DFT results

compound; space group; case; theory; remark; average volume per atom [Å³ per atom]
Ba3Sr2SnS6; C2, no. 5; -; DFT (r2SCAN); -; 30.2
Au2AgPd2Sn; P-4m2, no. 115; -; hybrid DFT (HSE06); -; 20.2
SnGeSi6; P-42m; -2.4% biaxial strain in the (001) plane; DFT (r2SCAN); -; 21.4
VW; Fd-3m, no. 227; -0.75% biaxial strain in the (111) plane; DFT-PBEsol; -; 14.3
HfZr3N4; Pmmm; -; DFT-PBEsol; -; 11.7
AuInTe2; P1, no. 1; +0.8% biaxial strain in the (001) plane; PET-OMAD-S (machine-learned potential); -; 29.9
TiTaCoAl5; P4/mmm, no. 123; -; AM05; not the ground state; 15.1
Sr3Al2O6; I4/mmm, no. 139; +1.6% biaxial strain in the (001) plane; DFT (r2SCAN); -; 13.2
AgPt; P4/nmm; -; DFT (r2SCAN); -; 16.1
Ba2AuN; R-3m, no. 166; -; MACE-MPA-0 (machine-learned potential); -; 29.0
KClF; I4/mmm, no. 139; -; DFT (r2SCAN); -; 21.7
V2Fe; P-3m1; -; optB88-vdW; -; 12.1
Sr4Sb2O; I4mm, no. 107; -; DFT-PBEsol; -; 29.7
Ga2SeS4; C2/m, no. 12; -; r2SCAN+D3(BJ); -; 22.1
CdTaN2; I41/amd; -; DFT-PBEsol; -; 11.7
MgScB4; Pmma, no. 51; 2 + 2 superlattice; PET-MAD-S 1.6 (machine-learned potential); -; 9.7